| Compound | Space group | Theory | Result |
|---|---|---|---|
| Ca2CsCl5 | Immm | r2SCAN+rVV10 | electron effective mass along a 0.56 m_0; effective electron mass in the c direction 0.91 m_0; conduction-band effective mass along b 1.1 m_0 |
| AcPrS3 | Pnma | r2SCAN+rVV10 | conduction-band effective mass along b 0.42 m_0; effective electron mass in the c direction 0.46 m_0; electron effective mass along a 0.46 m_0 |
| CrRbSbCl6 | C2 | r2SCAN+U+rVV10 | conduction-band effective mass along b 7.6 m_0; effective mass of electrons at an angle of 17° to [101] 13 m_0; effective mass of electrons at an angle of 18° to [10−1] 26 m_0 |
| beta-NaFeO2-type magnesium tin nitride | - | r2SCAN meta-GGA | effective electron mass in the c direction 0.18 m_0; electron effective mass along a 0.20 m_0; conduction-band effective mass along b 0.20 m_0 |
| La2W3O12 | C2/c | r2SCAN meta-GGA | electron effective mass along a direction 23° from [001] 1.7 m_0; conduction-band effective mass along b 2.5 m_0; effective mass of electrons at an angle of 23° to the normal of the (100) plane 3.2 m_0 |
| ZrCoRbS3 | P21/m | r2SCAN meta-GGA | conduction-band effective mass along b 0.37 m_0; effective mass of electrons at an angle of 15° to the normal of the (100) plane 1.0 m_0; electron effective mass along a direction 15° from [001] 3.2 m_0 |
| CuCsF6 | R-3m | r2SCAN meta-GGA | mn* parallel to the (001) plane 3.4 m_0; effective electron mass in the c direction 11 m_0 |
| WOsCsO6 | Imma | r2SCAN meta-GGA | electron effective mass along a 0.37 m_0; effective electron mass in the c direction 1.4 m_0; conduction-band effective mass along b 2.6 m_0 |
| ScYSi4CN6 | P63mc | r2SCAN meta-GGA | mn* parallel to the (001) plane 1.3 m_0; effective electron mass in the c direction 0.95 m_0 |
| TiAmCdSbO7 | Imma | r2SCAN meta-GGA | electron effective mass along a 6.6 m_0; conduction-band effective mass along b 7.3 m_0; effective electron mass in the c direction 40 m_0 |
| K2O2F2 | P21/c | r2SCAN meta-GGA | effective electron mass in the c direction 3.8 m_0; conduction-band effective mass along b 16 m_0 |
| C15H9N | Fdd2 | r2SCAN+rVV10 | effective electron mass in the c direction 0.62 m_0; electron effective mass along a 3.9 m_0; conduction-band effective mass along b 7.7 m_0 |
| PdAg2F4 | P21/c | r2SCAN meta-GGA | effective mass of electrons at an angle of 10° to [101] 0.99 m_0; conduction-band effective mass along b 1.7 m_0; effective mass of electrons at an angle of 15° to [10−1] 9.4 m_0 |
| C30H22N4O8 | P-1 | r2SCAN+rVV10 | effective electron mass at 6° to the b* axis 12 m_0; electron effective mass along a direction 6° from [001] 13 m_0 |
| FeCuCs2Br6 | I4/mmm | r2SCAN+U+rVV10 | mn* parallel to the (001) plane 5.1 m_0; effective electron mass in the c direction 0.26 m_0 |
| Ba4AsPI2 | P2/m | r2SCAN+rVV10 | electron effective mass at 11° from the normal to the ab plane 0.47 m_0; electron mass transverse to that direction 0.46 m_0 |